First-principles data

Task: estimate the r²SCAN result for HfZr2O (Pnna).
Answer: net magnetic moment μ 0.00 μB/atom

Task: estimate the r²SCAN result for monoclinic V5Zr3Si (C2/m, monoclinic) (remark: the magnetic order is undecided).
Answer: net magnetic moment μ 0.12 μB/atom

Q: What does r²SCAN give for orthorhombic FeTh2B10 (Pbam, orthorhombic)?
A: The net magnetic moment μ is 0.00 μB/atom.

Task: estimate the r²SCAN+rVV10 result for monoclinic Cr3FeTb4O12 (P2/m, monoclinic) (remark: 4f moments left out).
Answer: net magnetic moment μ 0.00 μB/atom

Task: estimate the r²SCAN result for Ir3Ga4Al (P-4n2).
Answer: net magnetic moment μ 0.00 μB/atom

Q: What does GGA-PBEsol give for tetragonal Mo3Si4 (I4/mmm, tetragonal)?
A: The net magnetic moment μ is 0.00 μB/atom.

Task: estimate the r²SCAN result for orthorhombic Ag10Mg3Y4 (Cmce, orthorhombic).
Answer: net magnetic moment μ 0.00 μB/atom

Task: estimate the r²SCAN+rVV10 result for antiperovskite Ba3SnO (Pm-3m).
Answer: net magnetic moment μ 0.00 μB/atom

Q: What does r²SCAN+U give for Lu2Ti2O7 (P21)?
A: The net magnetic moment μ is 0.00 μB/atom.

Task: estimate the r²SCAN result for tetragonal Al12Zn2CdNi3 (I4/mcm, tetragonal).
Answer: net magnetic moment μ 0.00 μB/atom

Task: estimate the r²SCAN result for orthorhombic NbTaTiHfCN3 (Pmmm, orthorhombic).
Answer: net magnetic moment μ 0.00 μB/atom

Q: What does r²SCAN give for triclinic Nb2Hf5N7 (P-1, triclinic)?
A: The net magnetic moment μ is 0.00 μB/atom.